compound  symmetry  case  functional  calculated bandgap energy [eV]  experimental value
8H-zinc sulfide  P6_3mc  -  HSE  3.42  band gap = 3.83 eV (8H)
intermetallic BeVMn  Ama2  -  GGA-PBEsol  0.00  -
AgCu2  P-3m1  -  vdW-DF-cx  0.00  -
Zr4Cr2C3N3  P4mm  spin-paired calculation  SCAN  0.00  -